{"formula": "MAX-phase CGeV2", "xc": "linear response in r2SCAN", "r2SCAN electron-phonon coupling strength": 0.49}
{"formula": "Ti2TaSn", "sg": "Cmcm", "xc": "linear response in r2SCAN", "r2SCAN electron-phonon coupling strength": 0.49}
{"formula": "211 MAX phase vanadium aluminum carbide", "xc": "linear response in r2SCAN", "r2SCAN electron-phonon coupling strength": 0.35}